First-principles data

According to DFT-PBE, rhombohedral Sb [R-3m] (-2% biaxial strain in the (0001) plane) has an out-of-plane strain ε_⊥ for the (0001) orientation of 2.725 %.

At the DFT-PBE level, ordered In₀.₅Ga₀.₅As [R3m, rhombohedral] (-1.5% biaxial strain in the (0001) plane) shows an out-of-plane strain ε_⊥ for the (0001) orientation of 0.748 %.

According to DFT-PBE, CdMnO₂ [R-3m, rhombohedral] (+2.25% biaxial strain in the (0001) plane) (remark: not the ground state) has an out-of-plane strain ε_⊥ for the (0001) orientation of -2.239 %.

According to DFT-PBEsol, Ag₃As [P6₃cm, hexagonal] (+3% biaxial strain in the (0001) plane) has an out-of-plane strain ε_⊥ for the (0001) orientation of -2.846 %.

At the PBE+D3(BJ) level, TiMoS4 [P-6m2] (-1.5% biaxial strain in the (0001) plane) shows an out-of-plane strain ε_⊥ for the (0001) orientation of 0.487 %.

At the DFT-PBE level, α-quartz SiO2 [P3221] (-2% biaxial strain in the (0001) plane) shows an out-of-plane strain ε_⊥ for the (0001) orientation of 0.387 %.

At the DFT-PBEsol level, Ga₃PAsSb [P3m1, trigonal] (+1.5% biaxial strain in the (0001) plane) shows an out-of-plane strain ε_⊥ for the (0001) orientation of -0.691 %.

According to DFT-PBEsol, ordered In₀.₅Ga₀.₅Sb [P3m1, trigonal] (+2% biaxial strain in the (0001) plane) has an out-of-plane strain ε_⊥ for the (0001) orientation of -1.050 %.